Calculated properties

Calculations on Ag2In2STe3 in #5 with r²SCAN yield a large-polaron binding energy for holes of 9 meV and a binding energy E_b of the Frohlich electron polaron of 4 meV.